Task: estimate the PBEsol result for kotulskite (palladium monotelluride).
Answer: B_0 117 GPa

Q: What does r2SCAN give for tetragonal Bi2NiHf4 in I4/mcm, no. 140?
A: The B_0 is 89 GPa.

Task: estimate the r²SCAN+U result for monoclinic Ti3FeNaO8 in Cm, no. 8.
Answer: B_0 186 GPa

Task: estimate the r²SCAN+rVV10 result for monoclinic tritin tetroxide in P21/c, no. 14.
Answer: B_0 42 GPa

Task: estimate the r2SCAN result for tetragonal Pt2Sc5Sb in I4/mcm, no. 140.
Answer: B_0 88 GPa

Task: estimate the r²SCAN+rVV10 result for triclinic SbTeSe4 in P-1, no. 2.
Answer: B_0 12 GPa

Q: What does r²SCAN+rVV10 give for triclinic LiVP4O12·6H2O in P-1, no. 2?
A: The B_0 is 25 GPa.

Q: What does r2SCAN give for tetragonal GaCoNdH in P4/nmm, no. 129?
A: The B_0 is 80 GPa.